DFT results

Crystal  Space group  Method  Result
Fe₂Co₄GaSi (iron cobalt gallium silicide)  R3̄m  DFT (r2SCAN)  plasma frequency 5.46 eV; r.m.s. Fermi speed 8.80 ×10⁵ m/s; electrical resistivity times electron MFP 14.9 ×10⁻¹⁶ Ω m²; minimum plasma frequency 4.97 eV; maximum plasma energy ħω_p 5.69 eV; ρλ along the most favorable axis 13.8 ×10⁻¹⁶ Ω m²
Pt₃P₂ (platinum phosphide)  C2/c  DFT (r2SCAN)  mean Bader effective charge QB of Pt -0.21 e; mean Bader effective charge QB of P 0.31 e